DFT results

We ran HISS on Y(Ca) in Ca2MgCu4Si3 [C222, orthorhombic] (1 out of 6) and found that its density of states within about 0.4 eV of the Fermi energy is 0.320 states/eV per atom.